Simulation summary

When HgZn4Se4Te in Imm2 is calculated with HLE17, the CBM effective mass is 0.13 mₑ. We ran TASK on Bi2SnPbK2 in P3m1, No. 156 and found that its CBM effective mass is 0.20 mₑ. We ran r²SCAN on Ga5In2As7 in I-4m2, No. 119 and found that its CBM effective mass is 0.04 mₑ. We ran r²SCAN on ZnMgSe2 in I-42d, No. 122 and found that its CBM effective mass is 0.18 mₑ. We ran r²SCAN on Cd5Mg2Se2Te5 in R3m, No. 160 and found that its CBM effective mass is 0.14 mₑ. When TiCu2Fr2Te4 in C222, No. 21 is calculated with r²SCAN, the CBM effective mass is 0.81 mₑ. When Mg2BeCd3Te6 in P3m1 is calculated with TASK, the CBM effective mass is 0.20 mₑ. When Zn4Hg2Se2TeS3 in C2 is calculated with WC, the CBM effective mass is 0.06 mₑ. We ran r2SCAN+rVV10 on ScNbO4 in Cmc21 and found that its CBM effective mass is 1.55 mₑ. When K2RbCsI4 in P2/m, No. 10 is calculated with BEEF-vdW, the CBM effective mass is 0.36 mₑ. When Al2S2Se in Cc, No. 9 is calculated with GGA-PBEsol, the CBM effective mass is 0.26 mₑ. We ran GGA-PBEsol on Ca2BaC3N6 in C2/m, No. 12 and found that its CBM effective mass is 0.59 mₑ. When Ca2RbCsAs2 in P4mm, No. 99 is calculated with HSE, the CBM effective mass is 0.23 mₑ. We ran vdW-DF3-opt2 on Cd2Pb2S3Te in R3m, No. 160 and found that its CBM effective mass is 0.68 mₑ. We ran HSE06+D3(BJ) on Rh3P3I5Br in P31m, No. 157 and found that its CBM effective mass is 0.35 mₑ. When NaK5O2Po in P4/mmm, No. 123 is calculated with DFT-LDA, the CBM effective mass is 0.31 mₑ.